{"compound": "K₂Hg₂AsSb", "space_group": "P3m1, #156", "system": "(112̄0) surface, 9.3 Å slab", "method": "PBEsol+D3(BJ)", "EA [eV]": 3.1}
{"compound": "SrAuAs", "space_group": "P63/mmc", "system": "(11-20) surface, 8.9 Å film", "method": "GGA-PBEsol", "EA [eV]": 3.4}
{"compound": "Hf₂ZrS₄Se₂", "system": "two-dimensional (2D) nanosheet", "method": "N12-SX", "EA [eV]": 4.8}
{"compound": "LiGaO₂", "space_group": "I4̄2d, #122", "system": "(110) surface, 9.5 Å slab", "method": "vdW-DF3-opt2", "EA [eV]": 3.8}